Calculated properties

Formula; Space group; System; Theory; Remark; ΔE_f [eV/atom]
CoSe; -; free-standing 2D crystal; optB86b-vdW; doubtful: it includes the strain energy of another functional's geometry; -0.11
Sc4ZrTiO2; P-6m2; 1 + 1 superlattice; HSE06 hybrid DFT; doubtful: it includes the strain energy of another functional's geometry; -1.50
TaTiW2; P4/mmm; 1 + 1 superlattice; r²SCAN+SOC; -; 0.03
ZrIr2Sn; Cmcm; -; vdW-DF-cx; doubtful: it includes the strain energy of another functional's geometry; -0.55
ordered PdIn1.5Ga0.5; Pn-3m; -; r2SCAN meta-GGA; -; -0.44
Sn3Pb3S2Te4; Pm; -; BEEF-vdW; -; -0.41
MnFeNi4Si2; P4/mmm; -; vdW-DF-cx; doubtful: it includes the strain energy of another functional's geometry; -0.35
Pt2B; P63/mmc; -; PET-OMat-S (machine-learned potential); -; -0.19
RuSiTe4; Pca21; 2 + 2 superlattice; PET-OMat-S (machine-learned potential); -; -0.06
Mg2SiAl2; P2/m; -; DFT-LDA; doubtful: it includes the strain energy of another functional's geometry; 0.13
Pt2Pd2SiGe; P4mm; 1 + 1 superlattice; DFT (PBEsol); -; -0.58
LaNbVSi2C; P4/mmm; 2 + 2 superlattice; DFT (PBEsol); -; -0.64
KNaCd2Bi2; P-3m1; -; PET-OMAD-S (machine-learned potential); -; -0.26
ScInNb2O8; P21; 2 + 2 superlattice; DFT (PBEsol); -; -2.66
TlRbLi2TeSe; Pm; 2 + 2 superlattice; MACE-MPA-0 (machine-learned potential); -; -0.95
MoSe2F; R-3m; -; PET-MAD-S 1.6 (machine-learned potential); doubtful: the cell's symmetry or starting geometry may have kept it from a lower structure; -0.60